First-principles data

α-cristobalite SiO2(101) with 4.9 single silanols per nm², band of the Si-O stretch of OH bonded to Si (mixed with the bend of OH bonded to Si; motion of the slab's own bonds; 6 modes per cell) at the reacting site before the step O-H* + Mo(NtBu)2(NMe2)2 → O-Mo(NtBu)2(NMe2)* + HNMe2, 1.6 nm² cell | rev-vdW-DF2 (remark: not checked against measurements) | IR intensity per cell with the field normal to the surface 410 km/mol